Simulation summary

LaCu<sub>4</sub>Sb<sub>3</sub> (P4/mmm, tetragonal); r²SCAN; lightness in the CIE L*a*b* color space: 79; CIELAB a*: 0.00; CIE b*: -2; chroma (C*<sub>ab</sub>): 2
GdPt<sub>3</sub> (Pm-3m, cubic); r²SCAN; lightness in the CIE L*a*b* color space: 80; CIELAB a*: -5; CIE b*: -7; chroma (C*<sub>ab</sub>): 9
V2Co2Pd (P4/mbm); r²SCAN; lightness in the CIE L*a*b* color space: 83; CIELAB a*: -1; CIE b*: -2; chroma (C*<sub>ab</sub>): 2
IrAl<sub>6</sub>Si<sub>2</sub> (P-62m, hexagonal); r²SCAN; lightness in the CIE L*a*b* color space: 83; CIELAB a*: -1; CIE b*: -3; chroma (C*<sub>ab</sub>): 4
CaPdAgSn (F-43m, cubic); r²SCAN; lightness in the CIE L*a*b* color space: 85; CIELAB a*: -9; CIE b*: 15; chroma (C*<sub>ab</sub>): 17
AgZn<sub>4</sub>Ga<sub>5</sub> (C2/m, monoclinic); r²SCAN; lightness in the CIE L*a*b* color space: 93; CIELAB a*: 0.00; CIE b*: 0.00; chroma (C*<sub>ab</sub>): 1
ordered HfSb<sub>0.25</sub>As<sub>0.25</sub>P<sub>0.5</sub> (P-6m2, hexagonal); r²SCAN; lightness in the CIE L*a*b* color space: 72; CIELAB a*: 3; CIE b*: -1; chroma (C*<sub>ab</sub>): 3
AgPt<sub>2</sub>S<sub>4</sub> (Fd-3m, cubic); r²SCAN; lightness in the CIE L*a*b* color space: 70; CIELAB a*: 1; CIE b*: -3; chroma (C*<sub>ab</sub>): 3